DFT (r2SCAN) run on Mg3Au2In (space group No. 123), (101) facet, slab thickness = 6.3 Å finished: average nearest-neighbor distance ⟨d_NN⟩ = 2.762 Å, slab thickness between the outermost nuclei = 5.220 Å, minimum atomic pair distance r_min = 2.685 Å
DFT (PBEsol) run on CdHg3ZnTe5 (space group No. 44), (100) facet, slab thickness = 9.1 Å finished: theoretical E_gap = 0.8 eV
DFT (r2SCAN) run on Zn2SnGeAs4 (space group No. 82) finished: theoretical largest spacing between adjacent energy levels near the Fermi level = 0.484 eV, theoretical occupied-unoccupied gap = 0.484 eV
DFT (r2SCAN) run on Sr2AuN (space group No. 160), (11-20) facet, slab thickness = 5.7 Å finished: average nearest-neighbor distance ⟨d_NN⟩ = 2.541 Å, slab thickness between the outermost nuclei = 3.919 Å, minimum atomic pair distance r_min = 2.321 Å